Computed values

[r²SCAN+U] FeV2O6 [P4_2nm, #102]: mean Bader charge (Fe) = 1.97 e, mean Bader charge (V) = 2.33 e, mean Bader charge (O) = -1.10 e
[r²SCAN] C1b MnPtSb: log moment slope with log volume = 0.33, hydrostatic bulk modulus = 118 GPa
[r²SCAN+U] NiFe2Ti3(PO4)6 [P1, #1]: calculated least direct gap = 1.81 eV
[r²SCAN+rVV10 shifted to the HSE06 gap] NH4NaS [R-3m]: refractive index at long wavelengths = 1.77, electronic permittivity = 3.15, refractive index at 589 nm = 1.82, birefringence at long wavelengths = 0.017, birefringence at 589 nm = 0.017, Abbe number = 23
[r²SCAN+rVV10] C2H4F2O6Pb2S2 [C2/c]: bulk over shear modulus = 3.07, longitudinal sound speed = 3.76 km/s, transverse sound speed = 1.79 km/s, mean sound speed = 2.02 km/s, Debye temperature = 263 K, minimum lattice thermal conductivity = 0.79 W/(m K)
[r²SCAN] ZrPt5Al [P4/mmm, #123]: absorption of a small sphere in water (400 to 700 nm) = 7.4 μm²/μm³, absorption of a small sphere in water (700 to 1350 nm) = 2.8 μm²/μm³
[r²SCAN] Ag5ZnAl [Cmcm, #63]: plasma frequency = 6.24 eV, rms Fermi velocity = 9.37 ×10⁵ m/s, resistivity times mean free path = 12.5 ×10⁻¹⁶ Ω m², lowest plasma frequency = 5.81 eV, highest plasma frequency = 6.75 eV, resistivity times mean free path along best axis = 10.8 ×10⁻¹⁶ Ω m²
[r²SCAN + spin-orbit coupling] β-HgB4O7: r2SCAN gap with the coupling = 2.37 eV
[r²SCAN] SrAu2GaSn [I-4m2, #119]: electrons per atom (filled shells, Sn 5s) = 1.5, band centre from the Fermi level (filled shells, Sn 5s) = -7.44 eV, electrons per atom (filled shells, Sn 5p) = 2.9, band centre from the Fermi level (filled shells, Sn 5p) = -3.37 eV
[r²SCAN] Er2Rh3Ge [R-3m, #166]: shear modulus = 58.7 GPa, Young's modulus = 156 GPa, Poisson ratio = 0.33, density = 11.5 g/cm³, hydrostatic bulk modulus = 154 GPa, universal anisotropy index = 1.1
[r²SCAN] garnet-type Ca3In2Si3O12: electrons per atom (filled shells, O 2p) = 5.2, band centre from the valence band top (filled shells, O 2p) = -2.03 eV
[r²SCAN+rVV10] Na8Sb2Se [Immm, #71]: distance to the next valence band = 0.16 eV
[r²SCAN] Ti3Pd3Au2 [P4/mmm, #123] (remark: metallic, and in good metals electrons carry most of the heat): bulk over shear modulus = 3.81, longitudinal sound speed = 4.57 km/s, transverse sound speed = 2.01 km/s, mean sound speed = 2.27 km/s, Debye temperature = 269 K, minimum lattice thermal conductivity = 0.75 W/(m K)
[r²SCAN] Sc2IrPtAl4 [Amm2]: volume = 17 Å³/atom
[r²SCAN] Fe2CoGa [P4/mmm]: magnetic moment = 1.7 μB/atom [lab value: Fe2CoGa (L2_1, Fm-3m): saturation moment per atom 1.27 μB]
[r²SCAN+U shifted to the HSE06 gap] Fe7(PO4)6 [P-1]: refractive index at long wavelengths = 1.89, electronic permittivity = 3.58, refractive index at 589 nm = 1.90, birefringence at long wavelengths = 0.075, birefringence at 589 nm = 0.062, onset of direct absorption at 1 per μm = 1.56 eV